Formula  Space group  Theory  Result
Cu3Cr8SnS16  R3m  r²SCAN  average Bader volume per Cu atom 13.9 Å3; average Bader volume per Cr atom 9.6 Å3; average Bader volume per Sn atom 18.4 Å3; average Bader volume per S atom 22.5 Å3
Ca-Pd-Al compound Ca₃Pd₃Al₈  #12  r²SCAN  average Bader volume per Ca atom 13.5 Å3; average Bader volume per Pd atom 31.6 Å3; average Bader volume per Al atom 16.0 Å3
Sc4MgZn3  R-3m  r²SCAN  average Bader volume per Sc atom 13.3 Å3; average Bader volume per Mg atom 10.2 Å3; average Bader volume per Zn atom 30.8 Å3
barium rhodium hafnium oxide (Ba₃Rh₂HfO₉)  #164  r²SCAN  average Bader volume per Ba atom 20.9 Å3; average Bader volume per Rh atom 10.6 Å3; average Bader volume per Hf atom 9.7 Å3; average Bader volume per O atom 11.9 Å3
K4Ru(NO2)6  R-3  r²SCAN  average Bader volume per K atom 19.9 Å3; average Bader volume per Ru atom 12.4 Å3; average Bader volume per N atom 7.2 Å3; average Bader volume per O atom 15.7 Å3
BiScTaO6  P42nm  r²SCAN  average Bader volume per Bi atom 15.1 Å3; average Bader volume per Sc atom 8.5 Å3; average Bader volume per Ta atom 9.2 Å3; average Bader volume per O atom 13.9 Å3
francium protactinium selenide (Fr₃PaSe₈)  #121  r2SCAN+rVV10  average Bader volume per Fr atom 43.7 Å3; average Bader volume per Pa atom 19.4 Å3; average Bader volume per Se atom 36.4 Å3
V₄Si₂CN  #164  r²SCAN  average Bader volume per V atom 8.8 Å3; average Bader volume per Si atom 16.8 Å3; average Bader volume per C atom 10.4 Å3; average Bader volume per N atom 9.6 Å3
EuBrCl  #62  r2SCAN+rVV10  average Bader volume per Eu atom 19.9 Å3; average Bader volume per Br atom 33.0 Å3; average Bader volume per Cl atom 25.7 Å3
RbPuGeSe4  P-1  r2SCAN+rVV10  average Bader volume per Rb atom 28.9 Å3; average Bader volume per Pu atom 21.8 Å3; average Bader volume per Ge atom 14.7 Å3; average Bader volume per Se atom 35.7 Å3
C₁₃H₁₇NO₂Se  #2  r2SCAN+rVV10  average Bader volume per C atom 9.3 Å3; average Bader volume per H atom 6.6 Å3; average Bader volume per O atom 15.5 Å3; average Bader volume per N atom 12.5 Å3; average Bader volume per Se atom 37.8 Å3
strontium iridium platinum arsenide (Sr₂Ir₃PtAs₄)  #115  r²SCAN  average Bader volume per Sr atom 17.0 Å3; average Bader volume per Ir atom 21.7 Å3; average Bader volume per Pt atom 21.7 Å3; average Bader volume per As atom 17.6 Å3